First-principles data

vdW-DF-cx predicts that wurtzite CdS in #186 (+2.25% shear, axes [0001] and [11̄00]) has a lowest zone-centre optic mode frequency (negative when imaginary) of 35.04 cm^-1.